Computed values

TASK gives a W vacancy near the interface of a-HfO2 on single-layer WSe2 (z = 3.2 Å into the ML WSe2 from interface 1, site with 6 Se nearest neighbours) (remark: one site in one model; a metastable level in HSE06; the carrier is trapped on other atoms nearby; the defect moves or rebonds away from this site; the same calculation in HSE06 missed its lab check) an ε(+1/0) − E_VBM (monolayer WSe2) of 0.83 eV.
HSE06+D3(BJ) predicts that a Se vacancy with added 2 F near the interface of amorphous Al2O3 on monolayer WSe2 (1.6 Å from interface 1 in monolayer WSe2) (remark: one site in one model; a metastable level; the passivant doesn't stay bonded at the defect; includes a wider rearrangement of the stack; this method missed its lab check) has an ε(-1/-2) − E_VBM (monolayer WSe2) of 1.54 eV.